Computed values

When a shorted capacitor of wurtzite Zn0.67Mg0.33O (0001) between Ni-ended NiAl(001) electrodes (8 cation planes thick, ordered alloy with zigzag chains of the rarer cation, CsCl-type NiAl strained to fit the film, abrupt single-domain model) is calculated with RPBE on r²SCAN+rVV10 geometries (remark: the same calculation in r2SCAN+rVV10 missed its lab check; a band edge is near the Fermi level in r2SCAN+rVV10, so carriers may spill into the film; includes any change in the interface's bonding), the change in electron Schottky barrier height on polarization reversal (P away from minus toward the electrode) is -0.42 eV. We ran PBEsol ΔSCF on r²SCAN+rVV10 geometries on a surface Ti atom (bonded to 8 Si, and to Cl of the adsorbate; 0.1 Å above the adsorbate-free surface's top heavy atom; one of 2 alike) beside reacted SnCl4 (split into Cl2Sn (on Si and Ti) and 2 × Cl (on Ti)) on clean (001) face of TiSi2 in the C54 structure (coverage 0.64 per nm²) (remark: its lab check passed, but had no case like this; the thin slab distorts; the surface is metastable, as it has a lower form; its calibration, in a metal, may not carry over; other products may be lower) and found that its Ti 2p3/2 BE (vs. EF, one-point calibration to experiment) is 454.20 eV. We ran r²SCAN-D4/SMD//B3LYP-D4 on Si–O bond cleavage in water of the SiON model cluster Si(NH2)(OH)2–OSiH3 by OH⁻ accompanied by N(CH3)4⁺ (3 further explicit waters, etchant at 1 mol/L, its parts already together, associative path) (remark: this method missed its lab check) and found that its Gibbs energy change ΔG for forming the prereaction complex from the separated reactants at 25 °C is -19.6 kJ/mol, its Gibbs energy of activation Δ‡G for TS1 measured from the isolated reactants (formation of the Si-O bond, 25 °C) is 34.7 kJ/mol, its Gibbs free energy at 25 °C of adduct intermediate Int1 referenced to the infinitely separated reactants is 2.7 kJ/mol, its TS2 free energy referenced to the free reactants (H-transfer step, T = 25 °C) is 8.1 kJ/mol, its Gibbs free energy of the second intermediate (adduct) relative to the separated reactants at 25 °C is -9.5 kJ/mol and its Int3 adduct free energy vs. free reactants (25 °C) is -17.2 kJ/mol. We ran rev-vdW-DF2 on SiH2I2 adsorbate on the Si-terminated (011) surface of IrSi (axis setting b < a < c) precovered with 19.1 Ir atoms per nm² (1.57 nm² cell) (remark: this method missed its lab check on clean surfaces; it may split as it lands) and found that its binding energy to the surface (negative if bound) is -1.61 eV.